{"compound": "AlCo2FeMn4", "space_group": "P4/nmm, no. 129", "method": "r2SCAN", "computed band-gap energy [eV]": 0.00}
{"compound": "RuLiO3", "space_group": "R-3, no. 148", "method": "r2SCAN", "largest site-resolved magnetic moment [μB]": 1.44, "magnetization [T]": 0.00, "energy gain of the FM state over the most stable alternative spin configuration [meV per magnetic atom]": -114}